Calculated properties

optB86b-vdW run on cubic InNiSb (110) surface [F-43m, cubic], 10.9 Å thick film finished: N(E) within ~0.2 eV of EF = 0.426 states/eV per atom
r2SCAN run on MgRh2Zn2, film with its surfaces parallel to the (100) planes, around 14 Å in thickness, indices relative to the ordered structure's axes finished: N(E) within ~0.2 eV of EF = 0.410 states/eV per atom
BLYP run on rhombohedral Fe3Ga2 [R-3m, rhombohedral] finished: N(E) within ~0.2 eV of EF = 0.608 states/eV per atom, spin polarisation near the Fermi level = -35.03 %, max. atomic spin moment ms = 2.241 μ_B
PBEsol run on V3Mo [Fm-3m] finished: N(E) within ~0.2 eV of EF = 1.398 states/eV per atom, average electron speed at the Fermi level = 4.266 10⁵ m/s
r2SCAN+SOC run on tetragonal AuPdSc2 (110) surface [P4/mmm, tetragonal], 9.4 Å thick film (remark: doubtful) finished: N(E) within ~0.2 eV of EF = 0.757 states/eV per atom
PBEsol run on ZrAu2, (100) film, about 7 Å thick, with Pd for the outermost Au finished: N(E) within ~0.2 eV of EF = 1.232 states/eV per atom
LDA run on trigonal Ag5Cu (10-10) surface [P-3m1, trigonal], 12.3 Å thick film finished: N(E) within ~0.2 eV of EF = 0.291 states/eV per atom
PBEsol run on D023 Ag3Mg (100) surface [I4/mmm, tetragonal], 8.1 Å thick film finished: N(E) within ~0.2 eV of EF = 0.291 states/eV per atom
HSE06 run on tetragonal AsS3Sc4 (100) surface [I4/mmm, tetragonal], 10.4 Å thick film finished: N(E) within ~0.2 eV of EF = 0.457 states/eV per atom
HSE06 run on tetragonal PtSi2Zr2 [P4/mbm, tetragonal] finished: N(E) within ~0.2 eV of EF = 0.357 states/eV per atom
r2SCAN+SOC run on orthorhombic Al3PtTi2 [Cmmm, orthorhombic] finished: N(E) within ~0.2 eV of EF = 0.612 states/eV per atom
MGGAC run on tetragonal Cu4Pt5 [I4/mmm, tetragonal] finished: N(E) within ~0.2 eV of EF = 0.725 states/eV per atom